First-principles data

GGA-PBEsol predicts that a neutral Si-on-Ti antisite in Ti2SiGe (P2/m) (under +1.5% of biaxial strain in the (001) plane (on the ordered crystal's own axes), 24-atom cell) has an average outward displacement of the defect's nearest neighbors of 0.014 angstrom and a maximum host-atom displacement Δr_max of 0.338 angstrom.
GGA-PBEsol gives a neutral C-on-N antisite in Hf3C2N (I4/mmm) (30-atom cell) an average outward displacement of the defect's nearest neighbors of -0.009 angstrom and a maximum host-atom displacement Δr_max of 0.011 angstrom.
PBE+D3(BJ) gives V_Ti (q = 0) in HfTiSe4 (P-3m1) (24-atom cell) an average outward displacement of the defect's nearest neighbors of -0.017 angstrom and a maximum host-atom displacement Δr_max of 0.087 angstrom.
r²SCAN gives a neutral Si vacancy (next to 6 Ni, 1 Pd and 2 Ru) in Ru4PdNi3Si4 (Pm) (24-atom cell) an average outward displacement of the defect's nearest neighbors of -0.021 angstrom and a maximum host-atom displacement Δr_max of 0.181 angstrom.
GGA-PBE gives V_Ge (q = 0) (site 5 of 6) in SnSi5Ge6 (Pm) (24-atom cell) an average outward displacement of the defect's nearest neighbors of -0.159 angstrom and a maximum host-atom displacement Δr_max of 0.280 angstrom.
r²SCAN gives V_Ga (q = 0) (10-fold site) in PdGa5 (I4/mcm) (48-atom cell) an average outward displacement of the defect's nearest neighbors of -0.127 angstrom and a maximum host-atom displacement Δr_max of 0.176 angstrom.
GGA-PBEsol gives a neutral S vacancy (site 1 of 8) in CdHgZn6S8 (P3m1) (48-atom cell) an average outward displacement of the defect's nearest neighbors of -0.375 angstrom and a maximum host-atom displacement Δr_max of 0.533 angstrom.
GGA-PBE predicts that a neutral Cd-on-Ga antisite (site 1 of 4) in CdGa4As4Se (Cm) (30-atom cell) has an average outward displacement of the defect's nearest neighbors of 0.128 angstrom and a maximum host-atom displacement Δr_max of 0.137 angstrom.
GGA-PBEsol predicts that V_O (q = 0) (3-fold site) in polar orthorhombic ZrO2 (24-atom cell) has an average outward displacement of the defect's nearest neighbors of 0.020 angstrom and a maximum host-atom displacement Δr_max of 0.080 angstrom.
r²SCAN gives a neutral O vacancy (site 3 of 6) in CaMn2Si4O12 (C2) (38-atom cell) an average outward displacement of the defect's nearest neighbors of -0.078 angstrom and a maximum host-atom displacement Δr_max of 0.125 angstrom.
GGA-PBE gives V_Li (q = 0) in KLiHfN2 (Pmm2) (30-atom cell) an average outward displacement of the defect's nearest neighbors of 0.105 angstrom and a maximum host-atom displacement Δr_max of 0.112 angstrom.
GGA-PBEsol gives V_N (q = 0) (site 6 of 8) in GeSi2N4 (Pm) (28-atom cell) an average outward displacement of the defect's nearest neighbors of -0.098 angstrom and a maximum host-atom displacement Δr_max of 0.299 angstrom.
GGA-PBE gives V_Zn (q = 0) (site 2 of 5) in Cd2Zn5O7 (R3m) (42-atom cell) an average outward displacement of the defect's nearest neighbors of 0.304 angstrom and a maximum host-atom displacement Δr_max of 0.368 angstrom.
rev-vdW-DF2 gives Ta_W (q = 0) in TaWTe4 (P-6m2) (24-atom cell) an average outward displacement of the defect's nearest neighbors of 0.033 angstrom and a maximum host-atom displacement Δr_max of 0.034 angstrom.
GGA-PBE predicts that a neutral O vacancy (site 4 of 8) in MgZn7O8 (Pm) (32-atom cell) has an average outward displacement of the defect's nearest neighbors of -0.153 angstrom and a maximum host-atom displacement Δr_max of 0.239 angstrom.
r²SCAN predicts that V_W (q = 0) (site 2 of 3) in WSiC2 (P3m1) (48-atom cell) has an average outward displacement of the defect's nearest neighbors of 0.114 angstrom and a maximum host-atom displacement Δr_max of 0.158 angstrom.
GGA-PBE predicts that V_Na (q = 0) in KNaSb2O6 (R3) (40-atom cell) has an average outward displacement of the defect's nearest neighbors of 0.044 angstrom and a maximum host-atom displacement Δr_max of 0.291 angstrom.
GGA-PBE predicts that V_O (q = 0) (site 5 of 6) in InGa3O6 (Cm) (30-atom cell) has an average outward displacement of the defect's nearest neighbors of -0.036 angstrom and a maximum host-atom displacement Δr_max of 0.368 angstrom.
LDA predicts that a neutral Cr vacancy in CrN (I4/mmm) (32-atom cell) has an average outward displacement of the defect's nearest neighbors of 0.030 angstrom and a maximum host-atom displacement Δr_max of 0.117 angstrom.
GGA-PBEsol gives V_C (q = 0) (next to 3 Si and 1 Sn) in SnSiC2 (P3m1) (36-atom cell) an average outward displacement of the defect's nearest neighbors of 0.004 angstrom and a maximum host-atom displacement Δr_max of 0.453 angstrom.
r²SCAN gives V_S (q = 0) (site 1 of 2) in Mg2SSe (R3m) (32-atom cell) an average outward displacement of the defect's nearest neighbors of -0.143 angstrom and a maximum host-atom displacement Δr_max of 0.314 angstrom.
GGA-PBE gives V_Cs (q = 0) in CsCl-type CsI (Pm-3m) (32-atom cell) an average outward displacement of the defect's nearest neighbors of 0.129 angstrom and a maximum host-atom displacement Δr_max of 0.253 angstrom.
GGA-PBEsol gives V_Si (q = 0) (site 6 of 6) in SiGe (Cm) (36-atom cell) an average outward displacement of the defect's nearest neighbors of -0.210 angstrom and a maximum host-atom displacement Δr_max of 0.398 angstrom.
GGA-PBEsol gives V_P (q = 0) (site 8 of 8) in GaAl7P8 (R3m) (48-atom cell) an average outward displacement of the defect's nearest neighbors of -0.244 angstrom and a maximum host-atom displacement Δr_max of 0.410 angstrom.
r²SCAN gives Ga_In (q = 0) in InGa3N4 (P63mc) (48-atom cell) an average outward displacement of the defect's nearest neighbors of -0.154 angstrom and a maximum host-atom displacement Δr_max of 0.155 angstrom.
GGA-PBEsol gives V_Ga (q = 0) (next to 6 Ga) in Ga13C2 (R-3m) (30-atom cell) an average outward displacement of the defect's nearest neighbors of -0.295 angstrom and a maximum host-atom displacement Δr_max of 0.727 angstrom.
rVV10 gives a neutral Sn vacancy in SnO (Pmn21) (under +2.4% of biaxial strain in the (010) plane, 32-atom cell) an average outward displacement of the defect's nearest neighbors of 0.372 angstrom and a maximum host-atom displacement Δr_max of 0.635 angstrom.
r²SCAN predicts that a neutral Ni vacancy in Zr3Ni3Sb4 (I-43d) (40-atom cell) has an average outward displacement of the defect's nearest neighbors of -0.054 angstrom and a maximum host-atom displacement Δr_max of 0.076 angstrom.
GGA-PBEsol gives a neutral N vacancy (next to 3 In and 1 Sc) in ScInN2 (P3m1) (under -2% of biaxial strain in the (0001) plane, 36-atom cell) an average outward displacement of the defect's nearest neighbors of -0.102 angstrom and a maximum host-atom displacement Δr_max of 0.135 angstrom.
r²SCAN predicts that Al_As (q = 0) in wurtzite AlAs (72-atom cell) has an average outward displacement of the defect's nearest neighbors of 0.102 angstrom and a maximum host-atom displacement Δr_max of 0.123 angstrom.
r²SCAN gives V_Ti (q = 0) in TiNb2TaC4 (P2/m) (32-atom cell) an average outward displacement of the defect's nearest neighbors of 0.065 angstrom and a maximum host-atom displacement Δr_max of 0.087 angstrom.
PBE+D3(BJ) predicts that a neutral Te vacancy (site 1 of 3) in Zr2SeTe3 (P3m1) (24-atom cell) has an average outward displacement of the defect's nearest neighbors of 0.284 angstrom and a maximum host-atom displacement Δr_max of 0.605 angstrom.